Calculated properties

| Formula | Theory | Remark | Result |
|---|---|---|---|
| P-3m1 hafnium disulfide (0001) on top of I41/amd thorium silicate (100) | r²SCAN+rVV10 with HSE06 band edges | - | ΔE_v (HfS2 relative to ThSiO4) 1.16 eV; ΔE_c (HfS2 relative to ThSiO4) -3.80 eV |
| film of P21/m tantalum triselenide (001) on P-3m1 hafnium diselenide (0001) | r²SCAN+rVV10 | - | minimum atom–atom distance between film and substrate 3.37 angstrom; interface dipole (ID) 0.0456 eV |
| Fm-3m copper(111) contact to Pnma tin selenide (100) | r²SCAN+rVV10 with HSE06 band edges | this method failed a lab check: a barrier's change between two metals on one substrate | n-type barrier height 0.270 eV; p-type barrier height 0.713 eV |
| film of R-3m Ba2PCl(0001) on Fm-3m hafnium oxide (111) | r²SCAN+rVV10 | - | work of separation per unit area 0.422 J/m²; minimum atom–atom distance between film and substrate 2.54 angstrom; interface dipole (ID) -0.110 eV |
| film of Fm-3m aluminum(100) on Pa-3 cobalt disulfide (100) | r²SCAN+rVV10 | - | work of separation per unit area 1.17 J/m²; minimum atom–atom distance between film and substrate 2.34 angstrom; contact potential difference Φ(Al) − Φ(CoS2) -0.511 eV |
| film of F-43m gallium antimonide (100) on Pm-3m lead titanate (100) | r²SCAN+rVV10 | - | work of separation per unit area 0.745 J/m²; minimum atom–atom distance between film and substrate 1.99 angstrom; interface dipole (ID) 0.683 eV |
| film of R-3c titanium(III) oxide (01-12) on Cm ScAl3N4(010) [wurtzite (11-20)] | r²SCAN+rVV10 | - | minimum atom–atom distance between film and substrate 1.83 angstrom; interface dipole (ID) 0.498 eV |
| film of R32 trinickel diselenide (10-11) on Fm-3m holmium monosulfide (100) | r²SCAN+rVV10 | - | work of separation per unit area 1.51 J/m²; minimum atom–atom distance between film and substrate 2.36 angstrom; contact potential difference Φ(Ni3Se2) − Φ(HoS) 2.31 eV |
| film of Pca21 zirconia(210) on P63/mmc silver cobalt oxide (0001) | r²SCAN+rVV10 | - | work of separation per unit area 1.29 J/m²; minimum atom–atom distance between film and substrate 2.05 angstrom; interface dipole (ID) -0.868 eV |
| Pm-3m K3OI(100) on P-3m1 CaCd2As2(0001) | r²SCAN+rVV10 | - | work of separation per unit area 1.02 J/m²; minimum atom–atom distance between film and substrate 2.21 angstrom; interface dipole (ID) -2.32 eV |
| film of Im-3m tungsten(110) on Pnma bismuth sulfide (100) | r²SCAN+rVV10 | this method failed a lab check: work of separation | work of separation per unit area 2.75 J/m² |
| amorphous Ge0.9Zr0.1O2 on GaN | dielectric-dependent PBE0 | a learned potential made the glass | calculated gate dielectric bandgap 6.53 eV |